Computed values

Calculations on Nb3TeI7 (P3m1, #156) (+1.6% uniaxial strain along [11-20], other dimensions held) with PET-OMAD-S+D3(BJ) (machine-learned potential) yield an E_strain of 2.072 meV atom⁻¹ and a uniaxial normal stress (compression negative) of 1.395 GPa. With rev-vdW-DF2, we obtain for Hf3Br2Cl4 (P3m1, #156) (-2.25% biaxial strain in the (0001) plane) (remark: doubtful: two programs disagree under rev-vdW-DF2) an E_strain of 12.95 meV atom⁻¹. With rev-vdW-DF2, we obtain for TiMoSe2Te2 (P3m1) (+0.8% biaxial strain in the (0001) plane) an E_strain of 0.937 meV atom⁻¹ and a mean biaxial stress (tension positive) of 0.976 GPa. With optPBE-vdW, we obtain for Ga8P4As3Sb (P3m1, #156) (+2% uniaxial strain along [11-20]) an E_strain of 2.882 meV atom⁻¹ and a uniaxial normal stress (compression negative) of 2.031 GPa. With SevenNet-0 (machine-learned potential), we obtain for In5Ga3P4As4 (Cm, #8) (+0.5% biaxial strain in the (010) plane) an E_strain of 0.386 meV atom⁻¹ and a mean biaxial stress (tension positive) of 0.479 GPa. Calculations on Ba2SnTiO6 (Fm-3m, #225) (-3% uniaxial strain along [110]) with rigid-ion Morse (force field) yield an E_strain of 9.435 meV atom⁻¹ and a uniaxial normal stress (compression negative) of -7.676 GPa. With PBEsol, we obtain for FeCu12In3 (P4/mmm, #123) (+4.5% uniaxial strain along [100]) (remark: doubtful) an E_strain of 3.076 meV atom⁻¹. With HSE12, we obtain for Ta2N (P-31m) (-2.4% uniaxial strain along [1-100]) (remark: doubtful) an E_strain of 9.753 meV atom⁻¹. With LDA, we obtain for stannite-type Cu2CdSiTe4 (-1.5% biaxial strain in the (100) plane) an E_strain of 2.509 meV atom⁻¹ and a mean biaxial stress (tension positive) of -1.031 GPa. With MACE-MPA-0 (machine-learned potential), we obtain for Cu12Ga3Ge (Fmm2) (-0.5% biaxial strain in the (100) plane) an E_strain of 0.429 meV atom⁻¹ and a mean biaxial stress (tension positive) of -1.098 GPa. With PET-OMat-S+D3(BJ) (machine-learned potential), we obtain for In5Al3P4Sb4 (R3m, #160) (+1.6% biaxial strain in the (0001) plane) an E_strain of 4.567 meV atom⁻¹ and a mean biaxial stress (tension positive) of 1.621 GPa. With r2SCAN, we obtain for Sb2InSn (P4/mmm, #123) (-3% biaxial strain in the (001) plane, other dimensions held) (remark: doubtful) an E_strain of 27.56 meV atom⁻¹. Calculations on SnGe4Se3Te2 (I4mm, #107) (+2% biaxial strain in the (110) plane, other dimensions held) with PBEsol yield an E_strain of 7.354 meV atom⁻¹ and a mean biaxial stress (tension positive) of 2.332 GPa. Calculations on Zr5TaGe4 (P4/m, #83) (+2% biaxial strain in the (001) plane) with PET-OMAD-S (machine-learned potential) yield an E_strain of 9.801 meV atom⁻¹ and a mean biaxial stress (tension positive) of 4.221 GPa. With CHGNet 0.3.0 (machine-learned potential), we obtain for K2NiF4-type Ca2GeO4 (I4/mmm) (-0.75% biaxial strain in the (100) plane) an E_strain of 1.131 meV atom⁻¹ and a mean biaxial stress (tension positive) of -2.039 GPa. Calculations on NiAs-type BaO (P63/mmc) (-1.6% biaxial strain in the (11-20) plane) with rigid-ion Morse (force field) yield an E_strain of 3.235 meV atom⁻¹ and a mean biaxial stress (tension positive) of -1.537 GPa. Calculations on rutile-type ruthenium dioxide (+1% biaxial strain in the (110) plane, other dimensions held) with PET-OMAD-S (machine-learned potential) yield an E_strain of 4.525 meV atom⁻¹ and a mean biaxial stress (tension positive) of 6.946 GPa. With CHGNet 0.3.0 (machine-learned potential), we obtain for AgCuHgGeSe4 (Ama2, #40) (+2.4% uniaxial strain along [100]) an E_strain of 0.774 meV atom⁻¹ and a uniaxial normal stress (compression negative) of 0.390 GPa. With MEAM (force field), we obtain for MnCoFe2 (P4/mmm, #123) (+1.5% uniaxial strain along [001], other dimensions held) an E_strain of 1.906 meV atom⁻¹ and a uniaxial normal stress (compression negative) of 3.386 GPa. With MACE-MPA-0 (machine-learned potential), we obtain for 3R beta-CuCNS (+1.6% uniaxial strain along [11-20], other dimensions held) an E_strain of 0.624 meV atom⁻¹ and a uniaxial normal stress (compression negative) of 0.700 GPa. Calculations on nickel trialuminide (NiAl3) (Pmmm, #47) (+1.6% biaxial strain in the (001) plane, other dimensions held) with PET-OMAD-S (machine-learned potential) yield an E_strain of 5.336 meV atom⁻¹ and a mean biaxial stress (tension positive) of 3.732 GPa. With PBEsol, we obtain for In6N5As (P31m, #157) (-2.4% uniaxial strain along [11-20], other dimensions held) an E_strain of 5.817 meV atom⁻¹ and a uniaxial normal stress (compression negative) of -4.402 GPa. With PBEsol, we obtain for Cu3Sn (P63/mmc, #194) (+1.5% shear strain between [0001] and [11-20]) an E_strain of 0.688 meV atom⁻¹ and a shear stress σs of 1.025 GPa. Calculations on Pd2Pb (P63/mmc, #194) (-1% biaxial strain in the (0001) plane) with PBEsol yield an E_strain of 3.253 meV atom⁻¹ and a mean biaxial stress (tension positive) of -3.027 GPa.